Calculated properties

bare TiN(100), reaction C4H7O2* → C4H7O* + O* at a full inhibitor layer of butanoic acid (bound by nPrCOOH → C4H7O2* + ½ H2; 5.6 per nm²), 1.78 nm² cell by r2SCAN+rVV10 -> C–O separation at the saddle point for the bond that breaks 1.87 angstrom, lower bound for the imaginary normal-mode frequency of the first-order saddle point 304 1/cm
wurtzite CoO(0001) with 5.7 bridging OH per nm² (a model of cobalt's native oxide), reaction Ru(acac)2(CO)2 → RuC12H14O6* (in which the surface's O-H bond parts; Ru(acac)2(CO)2 = bis(acetylacetonato)dicarbonylruthenium), 1.40 nm² cell by r2SCAN+rVV10 -> d<sub>TS</sub>(C–O) of the bond formed in the reaction 2.02 angstrom, O–H separation at the saddle point for the bond that breaks 0.98 angstrom, lower bound for the imaginary normal-mode frequency of the first-order saddle point 133 1/cm, zero-point energy difference between the transition state and the separated reactants -0.01 eV